formula, symmetry, system, method, result
rhombohedral Al4Ge2RhY, R-3m, -, r2SCAN, calculated energy band gap 0.00 eV
orthorhombic Al3Ni, Pnma, "Pb_Al (3-fold site), substituted fraction x = 1/24", r2SCAN+SOC, density of states within about 0.4 eV of the Fermi energy 0.268 states/eV per atom
monoclinic Al4GaInP3Sb3, Pm, -, PBEsol, bulk modulus K 64 GPa
FeNi5, Amm2, -, PBEsol, density of states within about 0.4 eV of the Fermi energy 1.162 states/eV per atom; spin polarization near the Fermi level -58.71 %; largest atomic spin magnetic moment 2.661 μB